crystal & symmetry & system & method & remark & ²⁹Si a$_{iso}$ [MHz] & anisotropic ²⁹Si hyperfine constant b (A∥ = a + 2b) [MHz] \\
\hline
Si-I & - & $\mathrm{Pt_{Si}}$ defect, charge -1, spin 1/2, about C1 symmetry, nucleus: Si with 4 Si at 2.34 to 2.36 Å, 3.86 Å from the atom with the most spin & HSE06 & not the lowest state that a search found; the ground state is unsure; the isotropic part lacks core polarization & -34.2 & -4.08 \\
alpha-quartz SiO$_2$ & - & $\mathrm{Cu_{Si}}$ defect, charge -2, spin 1/2, about C2 symmetry, nucleus: Si with 4 O at 1.56 to 1.65 Å, 3.12 Å from the atom with the most spin, mean of 2 alike & PBEsol on HSE06 geometries & the isotropic part lacks core polarization & -5.24 & -1.01 \\
4H-SiC & P6$_3$mc, #186 & $\mathrm{Vac_{Si}}$–$\mathrm{As_{Si}}$ pair, 4H polytype, charge -1, spin 1, on the quasi-cubic site of Si and the quasi-cubic site of Si, about C1 symmetry, nucleus: Si with 4 C at 1.83 to 1.90 Å, 1.83 Å from the atom with the most spin, the lower in isotropic coupling's size of 2 such & HSE06 & the isotropic part lacks core polarization & 16.2 & 0.25 \\
beta-Si$_3$N$_4$ & - & $\mathrm{C_{Si}}$–$\mathrm{C_{Si}}$ pair, charge -1, spin 1/2, about C1 symmetry, nucleus: Si with 4 N at 1.73 to 1.78 Å, 2.99 Å from the atom with the most spin & r2SCAN on HSE06 geometries & this charge is never the stable one; the isotropic part lacks core polarization & -43.1 & -2.73 \\